crystal	space group	method	result
Ti2AsSe2	R-3m	r2SCAN+rVV10	Se 4p electron count per atom (filled states) 4.4; DOS-weighted average of E − E_F over occupied Se 4p states -3.21 eV
Ca2Pd4P3	I-4m2	r²SCAN	g(E_F) 0.34 per eV per atom
AuCa3Sb	P2_1/m	r2SCAN+rVV10	shortest Au–Au distance 2.79 Å; minimum calcium–gold bond distance d_min 2.85 Å; minimum calcium–antimony bond distance d_min 3.17 Å
Al4RuY2Ge2	I4/mmm	r²SCAN	reflectance trough wavelength 490 nm; reflectance at the dip 41 %
CuBS2	I-42d	r²SCAN	ab-plane effective electron mass 0.38 m_0; electron effective mass m_e* along the c direction 0.76 m_0
PtSnSb	P2/m	r²SCAN	modulus of rigidity 35.8 GPa; E 96.0 GPa; Poisson ratio (ν) 0.34; theoretical density 10.2 g cm⁻³; hydrostatic bulk modulus 98.6 GPa; universal anisotropy index (5G_V/G_R + K_V/K_R − 6) 1.4
Al2Zn3	R-3m	r²SCAN	plasma frequency 9.90 eV; v_F,rms 14.0 ×10⁵ m/s; ρ·λ 7.47 ×10⁻¹⁶ Ω m²; lowest Drude plasma frequency 9.59 eV; maximum plasma energy ħω_p 10.49 eV; resistivity–mean free path product along the best axis 6.97 ×10⁻¹⁶ Ω m²
ZnFr2Se2	Ibam	r2SCAN+rVV10	energy separation ΔE to the next valence band 0.02 eV